ordered Mg0.5Zn0.5O (P3m1); PBE; Voigt–Reuss–Hill shear modulus 44.42 GPa; Hill-averaged Young's modulus 118.9 GPa; energy difference ΔE with respect to the Pmn21 phase -15.38 meV/atom
ordered Zr0.5Ti0.5Ni (Pm); PET-OMat-S (machine-learned potential) (remark: doubtful); Voigt–Reuss–Hill shear modulus 32.67 GPa; Hill-averaged Young's modulus 90.85 GPa; isotropic Poisson ratio (VRH) 0.391; longitudinal acoustic velocity (polycrystalline average) 5.115 km s⁻¹; polycrystalline shear wave velocity 2.168 km s⁻¹; Θ_D (elastic) 293.8 K
NbSi4Ti3 (Pmmm); PET-OMAD-S (machine-learned potential); Voigt–Reuss–Hill shear modulus 52.00 GPa; Hill-averaged Young's modulus 138.8 GPa
ordered AlP0.5As0.5 (Cm); GFN1-xTB (tight binding); Voigt–Reuss–Hill shear modulus 33.17 GPa; Hill-averaged Young's modulus 85.74 GPa; isotropic Poisson ratio (VRH) 0.293; H_V (empirical estimate) 5.008 GPa; longitudinal acoustic velocity (polycrystalline average) 6.050 km s⁻¹; polycrystalline shear wave velocity 3.276 km s⁻¹